{"compound": "zinc blende InP", "space_group": "F-43m, No. 216", "system": "P-vacancy-assisted migration of P-site S, path: the lowest for long-range travel, charge +2", "method": "r2SCAN", "remark": "the pair may not be bound; this method missed its lab check", "migration volume ΔVm = ∂Em/∂P [Å³]": 7.7, "biaxial strain sensitivity of the activation energy for migration, (001) plane, tension positive, signed minimum over orientations [meV/%]": -127, "highest slope of migration energy vs. tensile biaxial strain in the (001) plane among hop orientations [meV/%]": 142, "smallest signed change in migration barrier per unit tensile strain over all orientations, uniaxial stress along [110] [meV/%]": -96, "largest (most positive) strain coefficient of the migration energy among orientations, under uniaxial tension along [110] [meV/%]": 75}
{"compound": "low-cristobalite SiO2(101) carrying 4.9 single (Q³) SiOH groups per 100 Å²", "system": "reaction O-SiH2(NHtBu)* + O → O-SiH(NHtBu)* + OH (hydrogen abstraction by a radical; following O-H* + SiH2(NHtBu)2 → O-SiH2(NHtBu)* + tBuNH2; the grafted Si is bonded to one O of the surface), 1.63 nm² supercell", "method": "r2SCAN+rVV10", "theoretical thin-slab band gap with surface states for the starting surface [eV]": 5.27, "theoretical E_LUMO − E_HOMO of the thin slab after the step (surface states counted, any volatile product removed) [eV]": 2.32}
{"compound": "alpha-GaN", "system": "Fe–Be complex (Fe_Ga–Be_i), lowest formation energy configuration for each q", "method": "r2SCAN", "remark": "not checked against measurements", "Ω_rel for q = +1 with EF at the valence-band maximum [Å³]": 7.2, "V_rel (q = +1, EF = CBM) [Å³]": 12.9, "change in formation energy per unit tensile biaxial strain in the (001) plane for charge state +1 with the Fermi level at the valence band maximum [meV/%]": -94, "strain derivative of the defect formation energy for uniaxial stress along [100] (tensile strain positive), charge state +1, EF at the VBM, minimum over defect orientations [meV/%]": -33, "maximum strain derivative of the defect formation energy over orientations, uniaxial tension along [100], charge state +1, Fermi level at the VBM [meV/%]": -32}
{"compound": "CuI", "space_group": "F-43m", "system": "in tension along [100], other stresses relaxed", "method": "r2SCAN", "interatomic distance of the most elongated Cu-I neighbor pair at 0% strain in tension [angstrom]": 2.604, "interatomic distance of the most elongated Cu-I neighbor pair at 1% strain in tension [angstrom]": 2.606, "interatomic distance of the most elongated Cu-I neighbor pair at 2.5% strain in tension [angstrom]": 2.609, "interatomic distance of the most elongated Cu-I neighbor pair at 5% strain in tension [angstrom]": 2.616, "interatomic distance of the most elongated Cu-I neighbor pair at 7.5% strain in tension [angstrom]": 2.623, "interatomic distance of the most elongated Cu-I neighbor pair at 10% strain in tension [angstrom]": 2.633}
{"compound": "Mg_3 adsorbed on pristine rutile TiO2(110)", "system": "unreacted adsorbed state", "method": "rev-vdW-DF2", "remark": "the same calculation in r2SCAN+rVV10 missed its lab check; the program warned about an electronic state; depends on the slab's thickness", "E(heaped or upright) − E(flat-lying) [eV]": 0.78}
{"compound": "bare Cu(111)", "system": "C atom (bonded to 3 H and O; one of 4 alike) of intact adsorbed Ge(OMe)4, coverage 1.14 per nm²", "method": "PBEsol ΔSCF on r2SCAN+rVV10 geometries", "remark": "not checked against measurements; at best metastable, as a reacted form is lower; the hole is probably overscreened in this small cell; a charge-transfer final state, so the main line may lie higher", "core-level C 1s binding-energy shift (relative to C bonded to 3 H and O in gaseous Ge(OMe)4, after adding the adsorbate-free surface's work function) [eV]": -1.13}
{"compound": "monoclinic HfO2 (P21/c) alloyed with Ba and Ta at 6.25% and 12.5% of the metal sites, respectively", "system": "σ = 0, single SQS configuration, Hf26Ta4Ba2O64", "method": "HSE06 on r2SCAN+rVV10 geometries", "remark": "not checked against measurements", "highest occupied level relative to that of the polar Pca2_1 phase, aligned at the anions [eV]": -0.29, "conduction band edge relative to that of the polar Pca21 phase, with levels aligned at the anions [eV]": 0.14}
{"compound": "amorphous In-Ga oxide (In:Ga = 1:5)", "system": "O atom (bonded to 1 In and 2 Ga; 3.82 Å from the defect) at interstitial H (charge -1; as H on metal; nearest metals Ga at 1.6 Å, In at 2.0 Å, In at 3.3 Å, Ga at 3.4 Å and Ga at 3.5 Å)", "method": "r2SCAN", "remark": "such values missed their lab check; a learned potential made the glass; usually not the lowest form at this charge", "¹⁷O C_Q [MHz]": 4.65, "EFG asymmetry parameter η": 0.71}
{"compound": "hydroxylated monoclinic HfO2(-111), with 2.3 terminal OH, 2.3 bridging OH and 2.3 H2O per nm²", "system": "surface O atom (bonded to H and Hf, and to Ga of the adsorbate; level with the adsorbate-free surface's top heavy atom) beside the adsorbed product of the step O-H* + GaMe3 → O-GaMe2* + CH4, coverage 0.76 per nm²", "method": "PBEsol ΔSCF on r2SCAN+rVV10 geometries", "remark": "its lab check passed, but had no case like this; the product may have lower forms", "O 1s core-level binding energy (CLBE, from the surface's pre-adsorption vacuum level, aligned to one measured peak) [eV]": 536.42, "O 1s relative binding energy (substrate line set to zero) [eV]": 1.53}
{"compound": "monoclinic O2Zr", "space_group": "P21/c, No. 14", "system": "Al–Si complex (Al_Zr–Si_Zr), charge 0, spin 1/2, about C1 symmetry, nucleus: Zr with 7 O at 2.04 to 2.36 Å, 2.16 Å from the atom with the most spin", "method": "HSE06", "remark": "a lower, rearranged state exists; the isotropic part lacks core polarization", "b(⁹¹Zr) (axial hf coupling, A∥ = a + 2b) [MHz]": -0.45}
{"compound": "initially clean Al(100) with 6.3 F atoms added per nm²", "system": "recoil ejection of F from the surface, momentum imparted along the outward normal to the topmost atom, F, held to the surface by 1 F-Al bond, 1.27 nm² surface cell at 0 K", "method": "r2SCAN+rVV10 on r2SCAN geometries", "remark": "the same calculation in r2SCAN missed its lab check on differences between elements' cohesive energies", "energy cost of removing a neutral fluorine atom with all atomic positions fixed [eV]": 7.21}
{"compound": "clean Ru(0001)", "system": "band of the C-H stretch of CH3 bonded to N (the lower in wavenumber of 2 such; 2 modes per cell) at the reacting site before the step NMe2* → NMe* + CH3* (earlier: NMe2 is adsorbed alone), cell area 1.0 nm²", "method": "r2SCAN+rVV10", "remark": "not checked against measurements", "per-cell infrared absorption intensity for light polarized normal to the surface [km/mol]": 18}
{"compound": "two-dimensional TiOBr2 monolayer with the NbOI2-type lattice", "system": "uniform polarization switching, lattice not relaxed along the path", "method": "r2SCAN", "remark": "not checked against measurements", "polarization switching barrier [meV per 8-atom cell]": 115.54}
{"compound": "FSG (SiOF) with 7 at.% F (modeled as Si36F8O68)", "system": "reaction Si-O + HBr → Si-Br + H-O of one molecule with one Si-O bond, one bond chosen as representative, 1.62 Å long, coordination 4 O at the attacked Si and 2 Si at the leaving O, angle at that O 142°", "method": "rev-vdW-DF2 on r2SCAN+rVV10 geometries", "remark": "the same calculation in r2SCAN+rVV10 missed its lab check on reaction energies; the glass is a bond-switching model", "energy of reaction from the separated gas molecule and glass, negative when energetically favored [eV]": 1.18}
{"compound": "a free-standing (011) film of 8 cation layers cut from non-polar orthorhombic (Pbcn) Hf0.5Zr0.5O2", "system": "indexed on a 4.9 × 5.7 × 5.2 Å cell, Hf and Zr in alternate planes, with 3 H2O taken up on each face per 38 Å² cell", "method": "PBEsol on r2SCAN+rVV10 geometries", "remark": "not checked against measurements; sensitive to the arrangement of H", "magnitude of the vacuum-level step across the film [eV]": 0.23}
{"compound": "amorphous indium gallium zinc oxide with an atomic ratio of In:Ga:Zn = 1:3:6", "system": "O atom (bonded to 2 Ga and 1 Zn; 3.75 Å from the defect) at interstitial H (charge -1; as a hydroxyl; nearest metals Zn at 2.4 Å, Zn at 2.4 Å, Ga at 2.6 Å, In at 2.7 Å and Ga at 3.0 Å)", "method": "r2SCAN", "remark": "such values missed their lab check; a learned potential made the glass; metals trap two of the electrons, and in HSE06 such forms are almost never as stable as charge +1; includes a lasting rearrangement of the glass", "¹⁷O C_Q [MHz]": 5.31, "EFG asymmetry parameter η": 0.56}